optB88-vdW run on PdAu (Pmma), (100) surface, 9.3 Å film finished: work function φ = 5.65 eV
DFT-PBEsol run on (11-20) Pt3NiAl5 surface (No. 156), slab thickness = 4.1 Å finished: work function φ = 4.67 eV
DFT-HSE06 run on (10-10) Hg2NbF6 surface (No. 162), slab thickness = 8.7 Å finished: work function φ = 6.44 eV
DFT-r2SCAN run on (11-20) Sc2BiSe surface (No. 160), slab thickness = 5.8 Å finished: work function φ = 3.80 eV
DFT-PBEsol run on MnFe2PdNi2, (110) film, thickness ≈ 7 Å, indices referred to the ordered cell, Co substituted for the outermost Mn finished: work function φ = 4.66 eV
MS-PBEl run on (110) RhPtGe surface (No. 216), slab thickness = 8.1 Å finished: work function φ = 4.76 eV
mBEEF run on (110) AgSbTe2 surface (No. 227), slab thickness = 15.0 Å (remark: doubtful: the k-mesh, or the interpolation on it, may be too coarse) finished: work function φ = 4.45 eV
DFT-r2SCAN run on Ba2Sr8Mg (C2/m), (001) surface, 8.7 Å film finished: work function φ = 2.68 eV
DFT-HSE06 run on (100) MnNi4Ge surface (No. 12), slab thickness = 3.7 Å (remark: doubtful) finished: work function φ = 3.77 eV
PBEsol+D3(BJ)-ATM run on U2N2Te (I4/mmm), (101) surface, 11.0 Å film finished: work function φ = 2.19 eV
DFT-r2SCAN run on (11-20) Mo4GaGeC2 surface (No. 187), slab thickness = 4.6 Å finished: work function φ = 4.13 eV
AM05 run on Hf2SiAsTe2, point defect Hf_Te^× in a sheet, simulation box of 54 atoms (remark: doubtful) finished: work function φ = 4.02 eV